With rev-vdW-DF2, we obtain for HCOO adsorbed on Mo(321) with an Br precoverage of 6.3 nm⁻² (A = 1.11 nm²) a nearest surface Mo distance from adsorbate O of 2.09 Å, a d_max(O-C) within the adsorbate of 1.27 Å and a carbon–hydrogen bond length in the adsorbate of 1.10 Å.